DFT results

r2SCAN meta-GGA gives a defect pair of lithium replacing gallium and an interstitial hydrogen atom (Li(Ga)–H(i)) in monoclinic gallium oxide (4-fold O-coordinated Ga site, mean distance 1.84 Å, total magnetic moment 1 μB for q = 0 and 0 μB for q = -1) (remark: such values missed their lab check) an effective mode energy in charge state 0, one-dimensional 0/-1 configuration coordinate of 33 meV, an E_rel (q = -1, from the q = 0 geometry) of 1.15 eV, a dimensionless Huang–Rhys coupling constant S for the defect relaxing in charge state -1 from its charge 0 geometry of 25, an effective mode energy in charge state -1, one-dimensional 0/-1 configuration coordinate of 41 meV and a spectral width of the emission at T = 0 K (e⁻ capture, initial q = 0) of 0.61 eV.